| crystal | case | theory | remark | Zr 3d XPS binding energy difference (solid vs. Fermi level minus gas-phase ZrF4 vs. vacuum level) [eV] |
|---|---|---|---|---|
| orthorhombic Hf0.5Zr0.5O2 thin film between (111)-oriented TiN electrodes | Zr atom (bonded to 1 H at 2.05 Å and 6 O at 2.13 to 2.40 Å; bonded to the added H; 2.5 Å into the orthorhombic Hf0.5Zr0.5O2 from the electrode's outer plane that the polarization points towards) at interstitial H (1.8 Å into the orthorhombic Hf0.5Zr0.5O2 from the electrode's outer plane that the polarization points towards) in a stack | PBEsol ΔSCF on r2SCAN geometries | atoms' shifts narrowly missed their lab check; one small model of the interface; the stack's own moments are left out; a final state screened by an electron from the metal, up to 1 eV under the poorly screened one; the oxide's binding energies are probably too high | -9.88 |